First-principles data

According to r2SCAN, a dilute Ga impurity in Ta$_3$Ge in I$\bar{4}$, #82 (remark: it replaces Ge) has a solution energy at the solubility limit of 0.17 eV and a volume difference relative to the pure host of 0.4 Å³ per solute atom.
According to r2SCAN, a dilute Sn impurity in Ga$_8$Co$_2$Mn in Cmmm, #65 (remark: it replaces Ga) has a solution energy at the solubility limit of 0.21 eV and a volume difference relative to the pure host of 6.9 Å³ per solute atom.
At the r2SCAN level, a dilute Co solute in Ti3Cu3O in Fd-3m (remark: it replaces Cu) shows a solution energy at the solubility limit of 0.41 eV, a volume difference relative to the pure host of -2.3 Å³ per solute atom and an impurity magnetic moment of -1.0 μ_B.
At the r2SCAN level, dilute Sr substituting for Hf in rock-salt hafnium mononitride shows a solution energy at the solubility limit of 1.36 eV and a volume difference relative to the pure host of 8.5 Å³ per solute atom.
According to r2SCAN, a dilute Ta impurity in Ga$_4$Ca in C2/m, #12 (remark: it replaces Ga) has a solution energy at the solubility limit of 1.43 eV and a volume difference relative to the pure host of 3.9 Å³ per solute atom.
According to r2SCAN, a dilute Zr impurity in platinum digermanide in Pnnm, #58 (remark: it replaces Ge) has a solution energy at the solubility limit of 2.15 eV and a volume difference relative to the pure host of 5.9 Å³ per solute atom.
According to r2SCAN, a dilute Sc impurity in L10 iron platinum in P4/mmm, #123 (remark: it replaces Fe) has a solution energy at the solubility limit of 0.67 eV, a volume difference relative to the pure host of 6.2 Å³ per solute atom and an impurity magnetic moment of -0.1 μ_B.
At the r2SCAN level, a dilute P impurity in dinickel boride in I4/mcm, #140 (remark: it replaces B) shows a solution energy at the solubility limit of 0.84 eV and a volume difference relative to the pure host of 6.6 Å³ per solute atom.
At the r2SCAN level, a dilute Co impurity in Ti$_7$SiN$_8$ in Fm$\bar{3}$m, #225 (remark: it replaces Si) shows a solution energy at the solubility limit of 0.31 eV, a volume difference relative to the pure host of 2.1 Å³ per solute atom and an impurity magnetic moment of 2.0 μ_B.
According to r2SCAN, a dilute Co impurity in WC-type tantalum mononitride (remark: it replaces Ta) has a solution energy at the solubility limit of 2.01 eV, a volume difference relative to the pure host of -2.7 Å³ per solute atom and an impurity magnetic moment of 1.6 μ_B.
According to r2SCAN, a dilute Mo impurity in NbTiN$_2$ in P4/mmm, #123 (remark: it replaces Nb) has a solution energy at the solubility limit of 0.02 eV and a volume difference relative to the pure host of -1.2 Å³ per solute atom.
At the r2SCAN level, a dilute Mn impurity in Ru$_7$Ta in P$\bar{6}$m2, #187 (remark: it replaces Ta) shows a solution energy at the solubility limit of 0.38 eV, a volume difference relative to the pure host of -4.7 Å³ per solute atom and an impurity magnetic moment of 3.0 μ_B.
At the r2SCAN level, a dilute Cu impurity in kagome iron monostannide in P6/mmm, #191 (remark: it replaces Fe) shows a solution energy at the solubility limit of 0.32 eV and a volume difference relative to the pure host of 1.8 Å³ per solute atom.
According to r2SCAN, a dilute Pd impurity in AlHf$_2$Si$_2$ in Immm, #71 (remark: it replaces Al) has a solution energy at the solubility limit of 0.14 eV and a volume difference relative to the pure host of -0.5 Å³ per solute atom.
At the r2SCAN level, a dilute Cu impurity in Zn$_3$Hf$_3$N in Fd$\bar{3}$m, #227 (remark: it replaces Zn) shows a solution energy at the solubility limit of -0.08 eV and a volume difference relative to the pure host of -2.1 Å³ per solute atom.
At the r2SCAN level, a dilute Nb impurity in CuTiBaAs$_2$ in I$\bar{4}$m2, #119 (remark: it replaces Ti) shows a solution energy at the solubility limit of 0.65 eV, a volume difference relative to the pure host of 1.8 Å³ per solute atom and an impurity magnetic moment of 0.6 μ_B.
According to r2SCAN, dilute O substituting for B in cobalt monoboride in Pnma, #62 has a solution energy at the solubility limit of 6.10 eV and a volume difference relative to the pure host of 4.9 Å³ per solute atom.
At the r2SCAN level, a dilute As solute in SmIr2Si2 in I4/mmm (remark: it replaces Si) shows a solution energy at the solubility limit of 0.88 eV and a volume difference relative to the pure host of 1.7 Å³ per solute atom.
At the r2SCAN level, a dilute Cu impurity in Cr3Si-type triniobium aluminide (remark: it replaces Al) shows a solution energy at the solubility limit of 0.17 eV and a volume difference relative to the pure host of -3.0 Å³ per solute atom.
According to r2SCAN, a dilute Co solute in rock-salt ZrN in Fm-3m (remark: it replaces Zr) has a solution energy at the solubility limit of 0.88 eV, a volume difference relative to the pure host of -3.2 Å³ per solute atom and an impurity magnetic moment of 2.0 μ_B.
According to r2SCAN, a dilute S impurity in Co$_{23}$B$_6$ in Fm$\bar{3}$m, #225 (remark: it replaces B) has a solution energy at the solubility limit of 0.96 eV and a volume difference relative to the pure host of 6.8 Å³ per solute atom.
At the r2SCAN level, a dilute Ti solute in YPd2Ge2 in I4/mmm (remark: it replaces Pd) shows a solution energy at the solubility limit of 0.58 eV and a volume difference relative to the pure host of 2.9 Å³ per solute atom.
According to r2SCAN, a dilute Nb impurity in CrHfP in Pnma, #62 (remark: it replaces Hf) has a solution energy at the solubility limit of 0.10 eV and a volume difference relative to the pure host of -3.2 Å³ per solute atom.
According to r2SCAN, a dilute Si impurity in titanium(II) sulfide in P$\bar{6}$m2, #187 (remark: it replaces S) has a solution energy at the solubility limit of 1.56 eV and a volume difference relative to the pure host of 4.4 Å³ per solute atom.